Ca₂PdCd, thin film exposing the (010) face, about 8 Å thick (on the ordered crystal's own axes) | DFT-PBEsol | electronic density of states near the Fermi level (within about 0.2 eV) 0.567 states/eV per atom
Ag₂PdSn(112̄0) surface [No. 156], 9.2 Å film | DFT (r2SCAN) (remark: doubtful) | electronic density of states near the Fermi level (within about 0.2 eV) 0.371 states/eV per atom